First-principles data

[DD-RSH-CAM] cubic CdS in F-43m, cubic, point defect As_{i}: d_NN(As–S) at q = +1 = 2.29 Å, d_NN(As–S) at q = 0 = 2.19 Å